[rev-vdW-DF2] interstitial cobalt within the layer of free-standing single-layer 2H-WS2 (remark: the same atoms are lower as another defect; not checked against measurements): charge-neutral formation energy, hcp Co reference = 5.33 eV